Relaxed structures from a DFT study of interstitial Na at the perfect screw dislocation in ZnTe (F-43m)

They can include metastable forms and reference structures, such as a clean host or a free molecule. Learned potentials proposed many of the starting structures, and made any amorphous part.

The defect in the dipole's cell (NaTe288Zn288, charge -2, net moment 1 μB), relaxed in r2SCAN:
577
Lattice="22.9788 -21.1906 2.1604 22.2197 21.1906 -2.162 0 0 17.2967" pbc="T T T"
Zn 32.453 11.05 -1.024
Te 14.91 10.063 -0.847
Te 29.932 10.232 -0.807
Zn 14.922 7.42 -0.749
Zn 17.406 10.957 -0.672
Zn 27.395 14.598 -0.661
Te 19.941 6.572 -0.57
Te 27.451 6.655 -0.624
Te 22.422 10.134 -0.596
Zn 24.916 11.04 -0.635
Te 17.402 13.6 -0.639
Te 24.904 13.693 -0.566
Zn 22.434 7.482 -0.545
Zn 19.885 14.512 -0.536
Zn 19.968 3.922 -0.398
Te 19.861 17.157 -0.37
Zn 22.332 18.079 -0.35
Te 22.239 20.722 -0.055
Zn 17.643 0.371 0.028
Zn 43.946 0.42 -0.016
Te 15.198 -0.557 0.135
Zn 36.474 0.322 0.098
Te 6.109 3.159 0.337
Zn 30.23 -3.042 0.446
Zn 15.227 -3.172 0.545
Zn 38.771 3.879 0.519
Zn 8.559 4.107 0.632
Zn 32.31 0.527 0.723
Te 36.299 2.967 0.748
Te 32.833 -7.485 0.843
Te 8.6 6.727 0.753
Zn 12.744 -6.665 0.963
Te 12.736 -4.032 0.964
Zn 33.731 7.488 0.993
Te 11.126 10.143 1.017
Zn 11.135 7.5 1.12
Te 33.719 10.15 1.095
Zn 35.357 -6.693 1.238
Te 35.369 -4.074 1.247
Te 10.224 -7.484 1.252
Te 31.196 6.738 1.306
Zn 13.649 10.96 1.283
Te 13.691 2.943 1.403
Zn 31.216 4.104 1.434
Zn 28.673 11.092 1.384
Zn 7.658 -3.082 1.55
Te 16.175 6.521 1.451
Zn 26.194 7.526 1.541
Te 18.666 10.082 1.504
Te 26.18 10.181 1.515
Te 28.67 13.744 1.471
Zn 16.137 14.482 1.515
Zn 16.182 3.861 1.628
Te 23.698 6.622 1.624
Zn 18.671 7.431 1.573
Zn 21.157 10.992 1.566
Te 21.148 13.642 1.62
Zn 23.635 14.554 1.615
Te 5.148 -3.937 1.676
Zn 37.83 -3.181 1.682
Te 28.75 3.113 1.692
Te 21.243 3.054 1.795
Zn 23.729 3.971 1.786
Te 23.604 17.204 1.784
Te 7.414 -0.411 1.973
Zn 28.751 0.44 2.038
Te 26.273 -0.434 2.142
Zn 21.351 0.416 2.131
Zn 2.469 0.474 2.093
Te 37.773 -0.567 2.176
Te 18.894 -0.516 2.211
Zn 13.812 0.313 2.2
Zn 40.213 0.374 2.181
Zn 9.677 0.699 2.435
Te 21.619 -18.131 2.476
Zn 24.086 -17.202 2.455
Te 23.97 -3.987 2.487
Zn 18.964 -3.156 2.511
Zn 26.46 -3.063 2.514
Zn 4.841 4.047 2.514
Te 24.069 -14.558 2.632
Te 40.079 3.01 2.622
Zn 19.036 -13.749 2.714
Zn 26.551 -13.636 2.688
Te 26.556 -10.993 2.738
Zn 21.525 -10.189 2.715
Te 21.518 -7.543 2.678
Zn 24.009 -6.628 2.656
Te 16.488 -4.066 2.698
Te 31.569 -3.9 2.703
Te 16.549 -14.646 2.85
Te 19.036 -11.097 2.797
Te 29.055 -7.441 2.783
Zn 16.503 -6.704 2.816
Te 9.869 3.258 2.823
Zn 29.052 -10.079 2.868
Zn 31.568 -6.537 2.944
Zn 14.011 -10.208 3.029
Zn 35.031 3.936 3.023
Te 14.004 -7.562 3.089
Zn 32.296 0.759 3.078
Te 35.009 6.602 3.106
Zn 11.497 -3.085 3.159
Zn 34.104 -3.079 3.316
Te 12.401 6.579 3.341
Zn 32.453 11.046 3.301
Te 36.628 -7.601 3.42
Te 11.635 -0.493 3.429
Zn 8.963 -6.577 3.462
Zn 12.446 3.929 3.453
Zn 29.939 7.571 3.505
Te 14.908 10.067 3.478
Te 29.934 10.221 3.519
Te 8.968 -3.916 3.637
Te 32.49 3.329 3.574
Zn 14.921 7.424 3.575
Te 27.45 6.661 3.696
Te 22.423 10.132 3.729
Zn 17.405 10.959 3.652
Zn 24.917 11.039 3.69
Te 17.4 13.602 3.686
Zn 27.395 14.6 3.663
Te 39.106 -4.075 3.838
Te 17.486 2.996 3.849
Zn 27.484 4.004 3.831
Te 19.943 6.57 3.756
Zn 22.436 7.481 3.779
Te 24.904 13.692 3.759
Zn 19.883 14.513 3.788
Zn 3.864 -3.071 3.881
Zn 19.97 3.921 3.929
Zn 41.571 -3.152 3.969
Te 24.988 3.104 3.963
Te 19.859 17.158 3.955
Zn 22.33 18.08 3.975
Te 34.079 -0.682 4.231
Te 3.726 -0.425 4.215
Te 30.07 -0.346 4.213
Zn 6.16 0.543 4.193
Te 22.583 -0.472 4.322
Te 41.506 -0.514 4.294
Zn 43.953 0.422 4.3
Zn 25.042 0.461 4.272
Te 22.235 20.723 4.269
Zn 36.454 0.298 4.407
Zn 17.647 0.369 4.352
Te 15.2 -0.557 4.46
Te 25.358 -18.081 4.592
Zn 22.705 -3.111 4.622
Zn 20.33 -17.261 4.676
Te 20.224 -4.031 4.685
Te 27.76 -3.915 4.713
Te 6.11 3.159 4.662
Zn 22.796 -13.693 4.806
Te 25.286 -7.482 4.833
Zn 20.255 -6.674 4.837
Zn 30.264 -2.957 4.752
Zn 38.755 3.87 4.85
Te 20.314 -14.611 4.852
Te 27.819 -14.507 4.851
Te 22.797 -11.046 4.872
Zn 25.288 -10.126 4.891
Zn 27.785 -6.556 4.911
Zn 15.227 -3.174 4.87
Zn 17.773 -10.221 4.977
Te 17.766 -7.576 4.967
Zn 8.559 4.107 4.956
Zn 15.289 -13.744 5.052
Zn 30.305 -13.597 5.05
Te 30.316 -10.965 5.055
Te 36.29 2.947 5.073
Te 8.601 6.726 5.078
Te 15.277 -11.092 5.159
Te 32.839 -7.486 5.165
Zn 32.835 -10.123 5.29
Zn 12.744 -6.667 5.287
Te 12.737 -4.034 5.288
Zn 33.725 7.484 5.325
Te 11.126 10.144 5.34
Zn 11.135 7.501 5.445
Te 33.717 10.146 5.422
Te 10.224 -7.488 5.576
Zn 35.372 -6.703 5.559
Te 35.378 -4.1 5.564
Zn 13.648 10.96 5.612
Te 13.691 2.943 5.727
Te 31.193 6.726 5.65
Zn 28.673 11.093 5.704
Zn 31.198 4.079 5.782
Te 16.175 6.521 5.774
Te 18.666 10.082 5.828
Te 26.181 10.179 5.84
Te 28.67 13.744 5.794
Zn 16.138 14.483 5.843
Zn 7.659 -3.082 5.874
Te 23.699 6.622 5.949
Zn 18.671 7.431 5.896
Zn 26.196 7.523 5.868
Zn 21.158 10.992 5.89
Te 21.149 13.642 5.943
Zn 23.635 14.554 5.939
Te 5.148 -3.936 6
Zn 37.821 -3.173 6.003
Te 28.716 3.154 6.013
Zn 16.182 3.861 5.951
Te 21.247 3.055 6.123
Zn 23.736 3.971 6.113
Te 23.604 17.205 6.108
Te 7.415 -0.411 6.298
Zn 28.759 0.505 6.294
Te 26.288 -0.422 6.45
Zn 2.466 0.473 6.417
Te 37.816 -0.564 6.487
Te 18.895 -0.516 6.538
Zn 13.813 0.313 6.523
Zn 21.351 0.416 6.462
Zn 40.24 0.365 6.494
Te 21.619 -18.131 6.801
Zn 24.086 -17.201 6.779
Te 23.973 -3.982 6.807
Zn 18.964 -3.156 6.836
Zn 26.463 -3.054 6.825
Zn 9.678 0.699 6.76
Zn 4.841 4.047 6.838
Te 40.081 3.005 6.945
Te 24.07 -14.557 6.955
Zn 19.031 -13.752 7.04
Zn 26.552 -13.635 7.011
Zn 21.524 -10.189 7.038
Te 21.519 -7.542 7.001
Zn 24.009 -6.625 6.977
Te 16.488 -4.066 7.023
Te 31.578 -3.9 7.029
Te 19.035 -11.099 7.121
Te 26.556 -10.993 7.061
Te 29.056 -7.44 7.104
Zn 16.502 -6.705 7.141
Te 9.869 3.258 7.147
Te 16.545 -14.652 7.175
Zn 29.052 -10.078 7.189
Zn 31.571 -6.534 7.26
Zn 14.009 -10.209 7.355
Te 14.003 -7.563 7.414
Zn 34.958 3.872 7.353
Te 34.988 6.556 7.429
Zn 11.497 -3.085 7.483
Zn 32.454 11.051 7.624
Zn 34.109 -3.108 7.656
Te 12.401 6.578 7.665
Te 36.629 -7.601 7.752
Zn 8.963 -6.577 7.785
Te 11.636 -0.493 7.752
Te 34.171 -0.533 7.812
Zn 12.446 3.928 7.777
Zn 29.933 7.591 7.828
Te 14.91 10.064 7.803
Te 29.932 10.235 7.844
Te 32.446 3.137 7.866
Zn 14.922 7.421 7.9
Te 8.968 -3.915 7.962
Te 27.45 6.666 8.028
Zn 17.406 10.958 7.977
Zn 24.917 11.039 8.014
Te 17.402 13.6 8.011
Zn 27.395 14.598 7.987
Te 19.943 6.572 8.08
Zn 22.436 7.482 8.104
Te 22.423 10.133 8.054
Te 24.904 13.693 8.083
Zn 19.885 14.512 8.113
Te 39.106 -4.074 8.16
Zn 3.864 -3.071 8.206
Te 17.486 2.998 8.174
Zn 27.489 4.009 8.189
Zn 41.57 -3.152 8.297
Te 24.994 3.105 8.295
Zn 19.97 3.922 8.252
Te 19.861 17.157 8.28
Zn 22.332 18.079 8.299
Te 29.902 -0.459 8.505
Te 3.726 -0.425 8.538
Zn 6.161 0.544 8.517
Te 22.599 -0.47 8.647
Te 41.507 -0.514 8.627
Zn 43.953 0.421 8.63
Zn 25.065 0.461 8.593
Te 22.239 20.722 8.594
Zn 36.407 0.292 8.747
Zn 17.645 0.371 8.677
Te 15.2 -0.556 8.784
Te 25.358 -18.081 8.916
Zn 22.709 -3.109 8.946
Zn 20.327 -17.261 9
Te 20.227 -4.032 9.009
Te 27.723 -3.952 9.037
Zn 32.226 0.656 8.994
Te 6.11 3.159 8.985
Zn 22.795 -13.696 9.129
Zn 30.228 -3.05 9.084
Te 20.313 -14.611 9.176
Te 27.819 -14.506 9.175
Te 22.792 -11.051 9.196
Zn 25.282 -10.137 9.214
Te 25.273 -7.496 9.156
Zn 20.254 -6.676 9.161
Zn 27.77 -6.586 9.234
Zn 15.227 -3.172 9.194
Zn 38.755 3.872 9.166
Zn 17.766 -10.229 9.3
Te 17.765 -7.582 9.291
Zn 8.56 4.107 9.28
Zn 15.267 -13.767 9.374
Zn 30.305 -13.596 9.374
Te 30.317 -10.963 9.379
Te 36.284 2.957 9.4
Te 8.601 6.727 9.401
Te 15.269 -11.108 9.482
Te 32.834 -7.484 9.487
Zn 32.838 -10.124 9.613
Zn 12.745 -6.665 9.611
Te 12.737 -4.032 9.613
Zn 33.732 7.488 9.636
Te 11.126 10.144 9.664
Te 33.72 10.15 9.742
Zn 11.136 7.501 9.768
Te 10.224 -7.484 9.9
Zn 35.356 -6.682 9.871
Te 35.37 -4.061 9.872
Zn 13.647 10.967 9.928
Zn 31.254 4.103 10.038
Te 31.2 6.739 9.959
Zn 28.674 11.093 10.034
Te 13.691 2.944 10.052
Te 16.175 6.522 10.099
Te 28.67 13.745 10.12
Zn 7.658 -3.082 10.198
Zn 18.671 7.431 10.221
Zn 26.193 7.529 10.194
Te 18.666 10.082 10.153
Te 26.181 10.183 10.166
Zn 21.158 10.992 10.215
Zn 16.135 14.484 10.163
Te 5.148 -3.937 10.325
Zn 37.832 -3.178 10.325
Te 28.766 3.134 10.336
Zn 16.182 3.862 10.276
Te 23.699 6.623 10.275
Te 21.148 13.643 10.269
Zn 23.635 14.554 10.264
Te 21.246 3.055 10.447
Zn 23.733 3.971 10.438
Te 23.603 17.204 10.433
Te 7.413 -0.411 10.623
Zn 28.743 0.475 10.645
Zn 2.469 0.473 10.742
Te 37.783 -0.561 10.8
Te 26.278 -0.43 10.796
Zn 13.812 0.313 10.847
Zn 21.353 0.416 10.781
Zn 40.222 0.377 10.814
Te 18.896 -0.516 10.86
Te 21.62 -18.131 11.124
Zn 24.086 -17.202 11.103
Te 23.97 -3.986 11.134
Zn 9.676 0.699 11.087
Zn 18.965 -3.156 11.159
Zn 26.461 -3.061 11.158
Zn 4.841 4.046 11.162
Te 24.069 -14.558 11.279
Zn 26.551 -13.637 11.336
Te 21.518 -7.543 11.326
Zn 24.008 -6.628 11.303
Te 16.489 -4.066 11.346
Zn 32.454 0.726 11.345
Te 40.078 3.011 11.266
Zn 19.031 -13.751 11.361
Te 19.034 -11.098 11.445
Te 26.555 -10.996 11.386
Zn 21.523 -10.19 11.362
Te 29.052 -7.447 11.429
Te 31.564 -3.916 11.354
Te 16.544 -14.651 11.496
Zn 29.051 -10.084 11.516
Zn 16.504 -6.704 11.464
Te 9.868 3.258 11.472
Zn 31.567 -6.553 11.591
Zn 14.011 -10.208 11.676
Te 14.005 -7.562 11.737
Zn 35.025 3.933 11.662
Zn 11.497 -3.084 11.808
Te 35.007 6.599 11.752
Zn 32.454 11.047 11.947
Zn 34.099 -3.147 11.964
Te 12.401 6.579 11.989
Te 36.623 -7.591 12.062
Zn 8.963 -6.576 12.11
Te 11.635 -0.493 12.078
Zn 12.446 3.929 12.101
Zn 29.939 7.572 12.15
Te 14.905 10.072 12.124
Te 32.492 3.278 12.207
Zn 14.92 7.427 12.222
Te 29.935 10.221 12.169
Te 8.968 -3.915 12.286
Te 27.452 6.659 12.348
Zn 17.404 10.96 12.3
Zn 24.916 11.04 12.34
Te 17.397 13.604 12.334
Zn 27.394 14.6 12.311
Te 19.942 6.571 12.404
Zn 22.435 7.481 12.428
Te 22.423 10.133 12.378
Te 24.904 13.693 12.408
Zn 19.881 14.514 12.436
Te 39.102 -4.071 12.485
Zn 3.863 -3.071 12.53
Te 17.486 2.996 12.498
Zn 27.5 4.001 12.484
Zn 41.569 -3.15 12.617
Te 24.999 3.106 12.616
Zn 19.969 3.921 12.577
Te 19.856 17.16 12.603
Zn 22.329 18.081 12.623
Te 34.14 -0.688 12.709
Te 30.073 -0.374 12.82
Zn 6.159 0.543 12.842
Te 41.501 -0.512 12.939
Te 3.724 -0.425 12.865
Zn 43.95 0.421 12.948
Zn 25.046 0.464 12.922
Te 22.23 20.724 12.919
Te 22.587 -0.471 12.973
Zn 36.492 0.316 13.037
Zn 17.646 0.369 13
Te 15.2 -0.557 13.108
Te 25.358 -18.082 13.24
Zn 20.329 -17.261 13.322
Te 20.225 -4.031 13.334
Zn 22.705 -3.11 13.27
Te 6.109 3.159 13.31
Te 27.748 -3.928 13.362
Zn 30.244 -2.982 13.398
Te 20.313 -14.611 13.499
Te 27.819 -14.508 13.499
Zn 22.795 -13.694 13.453
Te 22.795 -11.048 13.52
Zn 25.286 -10.13 13.538
Te 25.282 -7.486 13.481
Zn 20.255 -6.674 13.485
Zn 15.228 -3.173 13.517
Zn 38.764 3.874 13.495
Zn 17.773 -10.222 13.624
Te 17.767 -7.576 13.615
Zn 27.782 -6.569 13.559
Zn 8.559 4.107 13.605
Zn 15.288 -13.746 13.697
Zn 30.306 -13.599 13.699
Te 30.316 -10.967 13.704
Te 36.293 2.956 13.718
Te 8.6 6.726 13.727
Te 15.276 -11.093 13.807
Te 32.838 -7.491 13.815
Zn 32.836 -10.129 13.939
Zn 12.745 -6.667 13.934
Te 12.737 -4.034 13.937
Zn 33.736 7.49 13.967
Te 11.125 10.143 13.991
Zn 11.135 7.5 14.094
Te 33.719 10.15 14.069
Te 10.224 -7.487 14.224
Zn 35.37 -6.708 14.207
Te 35.373 -4.099 14.215
Te 31.202 6.729 14.294
Zn 13.648 10.961 14.26
Te 13.689 2.943 14.375
Zn 31.228 4.099 14.449
Te 16.174 6.522 14.421
Zn 28.672 11.094 14.352
Te 28.669 13.745 14.442
Zn 7.658 -3.082 14.522
Zn 18.67 7.431 14.544
Zn 26.195 7.522 14.517
Te 18.665 10.082 14.475
Te 26.181 10.178 14.489
Zn 21.157 10.993 14.538
Zn 16.135 14.483 14.492
Te 5.148 -3.936 14.649
Zn 16.18 3.862 14.598
Te 23.699 6.622 14.598
Te 21.148 13.643 14.591
Zn 23.634 14.555 14.587
Zn 37.823 -3.174 14.652
Na 32.292 0.709 14.674
Te 28.742 3.137 14.662
Te 21.248 3.055 14.77
Zn 23.736 3.972 14.76
Te 23.603 17.205 14.756
Te 7.414 -0.411 14.946
Zn 28.751 0.469 14.924
Te 37.812 -0.558 15.133
Te 26.288 -0.432 15.104
Zn 21.35 0.417 15.11
Zn 40.242 0.369 15.144
Zn 2.462 0.473 15.067
Te 18.894 -0.516 15.186
Zn 13.811 0.312 15.171
Te 21.619 -18.131 15.446
Zn 24.087 -17.202 15.426
Zn 9.676 0.699 15.409
Te 23.97 -3.985 15.457
Zn 18.965 -3.156 15.484
Zn 26.461 -3.066 15.48
Zn 4.84 4.047 15.487
Te 24.069 -14.558 15.603
Te 21.518 -7.542 15.649
Zn 24.009 -6.628 15.626
Te 40.085 3.008 15.591
Zn 19.034 -13.751 15.687
Zn 26.552 -13.636 15.659
Te 26.556 -10.994 15.709
Zn 21.524 -10.189 15.687
Te 16.488 -4.066 15.671
Te 31.57 -3.906 15.681
Te 16.547 -14.65 15.822
Te 19.035 -11.098 15.769
Zn 29.052 -10.081 15.839
Te 29.055 -7.443 15.754
Zn 16.503 -6.704 15.789
Te 9.868 3.258 15.796
Zn 31.57 -6.544 15.911
Zn 14.012 -10.207 16.002
Zn 34.975 3.9 16.005
Te 14.004 -7.562 16.062
Zn 11.497 -3.085 16.131
Te 34.996 6.572 16.078
Zn 34.105 -3.155 16.322
Te 12.401 6.577 16.313
Te 36.625 -7.598 16.403
Zn 8.963 -6.577 16.433
Te 11.634 -0.493 16.402
Zn 12.446 3.928 16.426
Zn 29.931 7.588 16.473
Te 8.968 -3.916 16.61
Te 34.198 -0.593 16.647
Te 32.472 3.146 16.56
Te 39.102 -4.072 16.81
Te 17.485 2.998 16.82
Zn 27.496 3.996 16.833
Zn 41.568 -3.15 16.946
Zn 3.864 -3.071 16.854
Te 24.996 3.104 16.94
Te 3.725 -0.425 17.186
Te 29.95 -0.442 17.17
Zn 6.16 0.544 17.165
Zn 25.063 0.462 17.245
Te 22.597 -0.471 17.293
Te 41.497 -0.513 17.281
Te 25.356 -18.081 17.564
Zn 20.333 -17.259 17.647
Zn 22.708 -3.11 17.596
Te 20.227 -4.031 17.658
Te 27.726 -3.949 17.688
Te 20.315 -14.61 17.824
Te 27.819 -14.507 17.824
Zn 22.797 -13.696 17.777
Te 22.794 -11.05 17.844
Te 25.275 -7.495 17.805
Zn 20.255 -6.675 17.81
Zn 17.769 -10.226 17.949
Zn 25.284 -10.136 17.863
Te 17.766 -7.58 17.939
Zn 27.772 -6.584 17.885
Zn 15.277 -13.76 18.023
Zn 30.305 -13.596 18.023
Te 30.316 -10.963 18.029
Te 15.272 -11.103 18.131
Zn 32.836 -10.125 18.264
